* bare (0001) face of ruthenium, reaction C3H8ClSi* + H2 → SiMe3Cl + H* at a full inhibitor layer of chlorotrimethylsilane (bound by SiMe3Cl → SiC3H8Cl* + ½ H2; 1.9 per nm²), 1.57 nm² periodic slab, gas held at 10 Pa: transition-state theory on r2SCAN+rVV10 (remark: this method missed its lab check on layers' densities and losses; a barrierless path may exist; a higher saddle may lie on the way; some of the layer's molecules broke further as it was packed; the loss may only thin the layer; the reference surface relaxed to a lower form; the surface rearranged as it relaxed) lg(r_net / s⁻¹) per site, competing pathways excluded, T = 150 °C -1.2, lg(r_net / s⁻¹) per site, competing pathways excluded, T = 250 °C -0.4, lg(r_net / s⁻¹) per site, competing pathways excluded, T = 350 °C 0.2, lg(r_net / s⁻¹) per site, competing pathways excluded, T = 450 °C 0.7
* methylated amorphous SiO2 (a model of SiOCH), with 2.8 Si-CH3 and 1.4 OH per nm², reaction EtSH → SEt* + H* (by S-H scission, opening one of the surface's Si-O bonds; EtSH = ethanethiol), 1.45 nm² cell, gas at 10 Pa: transition-state theory on optB88-vdW//r2SCAN+rVV10 (remark: r2SCAN+rVV10 missed its lab check on sticking probabilities; one patch of a glass that a learned potential made; the product can fall back, so it assumes a further step that takes 1 s; the slab may have a lower form) lg(r_net / s⁻¹) per site, competing pathways excluded, T = 150 °C -11.4, lg(r_net / s⁻¹) per site, competing pathways excluded, T = 250 °C -11.8, lg(r_net / s⁻¹) per site, competing pathways excluded, T = 350 °C -12.0, lg(r_net / s⁻¹) per site, competing pathways excluded, T = 450 °C -12.2
* OH/NH-covered β-Si₃N₄(0001), with 6.0 OH nm⁻² and 6.0 NH nm⁻², reaction O-H* + MoO2Cl2 → O-MoO2Cl* + HCl at a full inhibitor layer of bis(dimethylamino)dimethylsilane (bound by SiMe2(NMe2)2 + H* → SiC4H12N* + C2H7N; 2.0 per nm²), 1.50 nm² periodic slab, gas held at 10 Pa: transition-state theory on r2SCAN+rVV10 (remark: not checked against measurements; an unconfirmed saddle; the slab has a lower form; with estimated vibrations) lg(r_net / s⁻¹) per site, competing pathways excluded, T = 250 °C -10.8, lg(r_net / s⁻¹) per site, competing pathways excluded, T = 400 °C -8.7, lg(r_net / s⁻¹) per site, competing pathways excluded, T = 550 °C -7.4
* OH-terminated amorphous HfO₂ (6.7 OH nm⁻²), reaction [C5H7O2]* + HfCp2Cl2 → Cl* + [C5H7O2]Hf(C5H5)2Cl* (HfCp2Cl2 = dichlorobis(cyclopentadienyl)hafnium) at a full inhibitor layer of acetylacetone (enol) (bound by Hacac + OH* → C5H7O2* + H2O; 3.3 per nm²), 1.19 nm² periodic slab, gas held at 10 Pa: transition-state theory on r2SCAN+rVV10 (remark: not checked against measurements; from a constrained structure, not a true saddle; one patch of a glass that a learned potential made; the product can fall back, so it assumes a further step that takes 1 s; with estimated vibrations) lg(r_net / s⁻¹) per site, competing pathways excluded, T = 150 °C -18.7, lg(r_net / s⁻¹) per site, competing pathways excluded, T = 250 °C -15.3, lg(r_net / s⁻¹) per site, competing pathways excluded, T = 350 °C -13.9